We ran optB88-vdW on MoMn2Pt (P4/mmm) (remark: doubtful) and found that its mean density of states in a window of roughly ±0.2 eV centred on E_F is 0.868 states/eV per atom, its ⟨v_F⟩ is 3.745 10⁵ m/s, its spin polarisation in the vicinity of the Fermi level is -33.55 % and its largest single-site spin moment (m_max) is 1.274 μ_B.
We ran HISS on wurtzite CdO ((10-10)-plane biaxial strain: +3%) and found that its calculated band gap is 1.8 eV. In the lab, unstrained CdO (Fm-3m) shows an optical gap of 2.3 eV.
When Ta5Zn (P-62m) is calculated with GGA-PBEsol, the lowest ω_opt(Γ) (< 0 if imaginary) is -55.27 cm-1.
When InGa (P4/mmm) is calculated with GGA-PBEsol, the mean density of states in a window of roughly ±0.2 eV centred on E_F is 0.405 states/eV per atom, the Voigt–Reuss–Hill shear modulus is 7.50 GPa, the Young's modulus (Voigt–Reuss–Hill average) is 21.45 GPa, the elastic modulus C11 is 59.50 GPa, the elastic modulus C12 is 47.17 GPa and the elastic modulus C13 is 45.65 GPa.
When TaNb2Mo3 (P4/mmm) is calculated with HSE, the B_0 is 241 GPa.
When Cs2BaCd2Se4 (C2/m) (+1.2% [100] uniaxial strain) is calculated with r²SCAN, the volume is 36 A^3/atom.
We ran rSCAN on Rb2Pt3Se4 (Fmmm) and found that its CBM effective mass is 0.68 m₀.
We ran GGA-PBEsol on Zr2TiGeO8 (C222) and found that its ΔE_f is -2.9 eV atom⁻¹.
When Mg4SiGeO8 (F-43m) is calculated with HSE, the calculated band gap is 5.9 eV.
We ran HSE on ZrTiTa4Mo6 (C2/m) and found that its calculated band gap is 0.0 eV.
We ran GGA-PBEsol on PdAu4Sn (C2/m) (+2.25% (010) biaxial strain, out-of-plane dimension fixed) and found that its mean density of states in a window of roughly ±0.2 eV centred on E_F is 0.364 states/eV per atom, its energy relative to the unstrained structure is 16.29 meV/atom and its average of the two in-plane principal stresses (tension taken as positive) is 6.205 GPa.
We ran GGA-PBEsol on V2Sn (I4/mmm) and found that its ΔE_f is -0.1 eV atom⁻¹.
We ran GGA-PBEsol on ordered Mo0.25W0.75 (Immm) (+2% (010) biaxial strain, out-of-plane dimension fixed) and found that its lowest ω_opt(Γ) (< 0 if imaginary) is 113.9 cm-1.
When In2Al3N3P2 (R3m) is calculated with GGA-PBEsol, the volume is 16 A^3/atom.
We ran DFT-LDA on Ti2AgNiAl2 (P-6m2) and found that its calculated band gap is 0.0 eV.
We ran evGW@r²SCAN on BaAg2SnS3Se (P1) and found that its calculated band gap is 1.7 eV.
When full-Heusler HfCo2Ga (-1% [111] uniaxial strain) is calculated with revTPSS, the mean density of states in a window of roughly ±0.2 eV centred on E_F is 0.350 states/eV per atom, the ⟨v_F⟩ is 3.978 10⁵ m/s, the spin polarisation in the vicinity of the Fermi level is 91.84 % and the largest single-site spin moment (m_max) is 0.610 μ_B.
We ran PET-OMAD-S (machine-learned potential) on ZrGeO4 (I41/a) (pressure: 15 GPa) and found that its B_0 is 283 GPa. Experiment gives ZrGeO4 (I41/a) at ambient pressure a bulk modulus of 238 GPa.
We ran r²SCAN+D3(BJ) on tetradymite-type Sb2SeTe2 (pressure: 4 GPa) and found that its lowest ω_opt(Γ) (< 0 if imaginary) is 53.42 cm-1.
We ran r²SCAN on Nb4Ni (C2/m) and found that its volume is 17 A^3/atom.
When TaNbVN3 (Amm2) is calculated with PET-OMAD-S (machine-learned potential), the Voigt–Reuss–Hill shear modulus is 205.1 GPa, the Young's modulus (Voigt–Reuss–Hill average) is 503.1 GPa, the ν_H is 0.227, the longitudinal wave velocity of the polycrystalline aggregate is 7.541 km/s, the polycrystalline shear wave velocity is 4.483 km/s and the Debye temperature from elastic constants is 687.1 K.
When CdZn3Te4 (P3m1) is calculated with AM05, the calculated band gap is 0.8 eV.
When SrPtGe2Si (I4mm) is calculated with GGA-PBEsol, the lowest ω_opt(Γ) (< 0 if imaginary) is 104.4 cm-1, the phonon-limited in-plane resistivity ρ_ab at 300 K is 16.39 μΩ·cm, the phonon-limited resistivity along the c axis at 300 K is 22.48 μΩ·cm, the dimensionless electron–phonon coupling λ_el-ph is 0.416 and the electronic mean free path at T = 300 K is 9.413 nm.
When La4Se3SCl4 (Pm) ((001)-plane biaxial strain: +2.4%) is calculated with r²SCAN, the unit-cell edge length a is 7.783 angstrom, the lattice constant b is 4.453 angstrom, the lattice constant c is 8.955 angstrom, the mass per unit volume is 5.172 g/cm3, the nearest-neighbor distance averaged over all atoms is 2.961 angstrom and the shortest Cl–X distance (X in the first shell) is 2.887 angstrom.